DFT results

formula; symmetry; case; theory; remark; relative total energy (Pm3̄m phase taken as zero) [meV atom⁻¹]
Pd₃Au; Pmm2, no. 25; -; EAM (force field); -; 7.10
cubic KTaO₃; -; P4mm before relaxation; RPA@r²SCAN; doubtful: it includes the strain energy of another functional's geometry; -0.39
Ni₃Sn; I4/mmm, no. 139; -; MACE-MPA-0 (machine-learned potential); -; 20.34